Computed values

Compound, System, Theory, Remark, Result
bare Cu(111), "reaction SiH3(nBu) → C4H11Si* + H* (by C-H scission; SiH3(nBu) = butylsilane), 0.88 nm² cell", optB88-vdW//r2SCAN+rVV10, not checked against measurements, "reaction energy from the separated reactants to the adsorbed products, with the surface annealed 0.30 eV"
bare Ru(0001), "reaction HfCl4 → HfCl3* + Cl* at a full inhibitor layer of 1,3-dimethylimidazol-2-ylidene (bound by IMe → C5H7N2* + ½ H2; 3.8 per nm²), 1.57 nm² cell", r2SCAN+rVV10, not checked against measurements, ΔE_rxn (separated reactants → adsorbed products) 0.59 eV